Computed values

Task: estimate the AM05 result for Ag at the Al position in B2 NiAl (substituted fraction x = 1/16).
Answer: DOS within ~0.4 eV of E_F 0.451 states/eV per atom

Task: estimate the r²SCAN result for Sc₄Ga₂Ge₃O₁₅ [Cc].
Answer: average nearest-neighbor distance around Sc (CN = 6) 2.108 Å and average nearest-neighbor distance around Ga (CN = 6) 2.014 Å

Task: estimate the optB88-vdW result for BaRh₂In [P6₃/mmc] (remark: doubtful: it includes the strain energy of another functional's geometry).
Answer: enthalpy of formation -0.34 eV per atom

Q: What does r²SCAN give for the (100) surface of Sr₈Ca [I4/mmm] (film thickness 12.4 Å) (remark: doubtful)?
A: The DOS within ~0.2 eV of E_F is 1.406 states/eV per atom.

Q: What does LDA give for NbRh₂Pd [P4/mmm]?
A: The DOS within ~0.4 eV of E_F is 0.652 states/eV per atom.

Task: estimate the r²SCAN result for the (100) surface of LaYO₂Te [I4mm] (film thickness 4.0 Å).
Answer: surface energy γ 0.77 J m⁻²

Q: What does PBEsol give for Ir at the Co position in Co₂NiGa₃ [P4/mmm] (substituted fraction x = 1/8)?
A: The DOS within ~0.4 eV of E_F is 0.529 states/eV per atom.

Task: estimate the PBEsol result for a neutral K vacancy (site 2 of 2) in K3Ta2FeO9 [P-3m1] (30-atom cell, from the pure elements).
Answer: E_form 4.26 eV

Q: What does SOGGA give for a neutral Al vacancy (next to 9 Al, 1 Co and 4 Ru) in RuCo₃CuAl₃ [P4mm] (32-atom supercell)?
A: The DOS within ~0.4 eV of E_F is 0.883 states/eV per atom, the electron spin polarization in an energy window around E_F is -41.23 %, the total magnetization of the cell is 13.3 Bohr magnetons and the largest on-site spin moment is 1.694 Bohr magnetons.

Q: What does PET-OMAD-S (machine-learned potential) give for the (001) surface of Ti₅CN₄ [I4/mmm] (film thickness 10.6 Å)?
A: The surface energy γ is 1.38 J m⁻².

Q: What does r²SCAN give for vanadium at the Nb position (6-fold site) in CaNb₃O₆ [Immm] (substituted fraction x = 1/12)?
A: The largest on-site spin moment is 1.901 Bohr magnetons.

Task: estimate the HSE06 result for a neutral H interstitial defect in Cd₃S₂Se [Immm] (30-atom supercell).
Answer: calculated maximum gap around the Fermi energy 0.645 eV and calculated HOMO-LUMO gap 0.000 eV

Task: estimate the rVV10 result for a sheet of AgSeO3 [P21/m] (1 layer).
Answer: enthalpy of formation -0.45 eV per atom

Q: What does HSE06 give for BeZnTe₂ [Cm]?
A: The calculated electronic band gap is 2.75 eV.

Q: What does SOGGA11 give for a neutral Na vacancy (4-fold site) in Na₂MgAlF₇ weberite (44-atom supercell, referenced to the pure elements) (remark: doubtful: it includes the strain energy of another functional's geometry)?
A: The E_form is 5.84 eV.

Q: What does PBEsol give for a neutral Ni vacancy (4-fold site) in ScNi₃B₂ [Imma] (36-atom supercell, referenced to the pure elements)?
A: The E_form is 2.58 eV.

Q: What does HSE06 give for the (112̄0) surface of Ba₂AuCuAs₂ [P6̄m2] (film thickness 4.4 Å) (remark: doubtful: it includes the strain energy of another functional's geometry)?
A: The surface energy γ is 0.61 J m⁻².

Task: estimate the r²SCAN+rVV10 result for Mo₄Ru₆CoNi [Cm].
Answer: DOS within ~0.4 eV of E_F 0.982 states/eV per atom

Task: estimate the HISS result for the (110) surface of LiTl [Pm-3m] (16.9 Å film) (remark: doubtful: it includes the strain energy of another functional's geometry).
Answer: surface energy γ 0.57 J m⁻²

Q: What does HSE06 give for MgZn₃S₂Te₂ [Pm]?
A: The calculated maximum gap around the Fermi energy is 1.638 eV and the calculated HOMO-LUMO gap is 1.638 eV.

Task: estimate the r²SCAN result for MnPdTe [R3m].
Answer: DOS within ~0.4 eV of E_F 0.084 states/eV per atom and largest on-site spin moment 4.290 Bohr magnetons

Q: What does HSE06 give for In at the Cd position (site 1 of 4) in Cd₄Hg₄S₅Te₃ [Pm] (substituted fraction x = 1/8)?
A: The calculated HOMO-LUMO gap is 0.000 eV.

Q: What does HSE06 give for BaCaZnAs₂ [Cmc2₁]?
A: The calculated min. direct gap is 1.238 eV.

Q: What does r²SCAN give for the (100) surface of LaRu₂Ge₂ [I4/mmm] (film thickness 4.3 Å)?
A: The mean NN distance is 2.561 Å, the slab thickness between the outermost nuclei is 2.817 Å and the minimum nearest-neighbour distance is 2.509 Å.